Simulation summary

formula & space group & theory & remark & Hill-averaged shear modulus G$_H$ [GPa] & VRH Young's modulus [GPa] & C$_{11}$ [GPa] & C$_{12}$ [GPa] & C$_{13}$ [GPa] & C$_{33}$ [GPa] \\
\hline
Pt$_3$SSe$_5$ & #157 & MACE-MPA-0+D3(BJ) (machine-learned potential) & doubtful: it relaxed to a cell whose proportions differ from the given one's by over 8% & 36.03 & 92.16 & 209.6 & 92.39 & 53.77 & 44.07 \\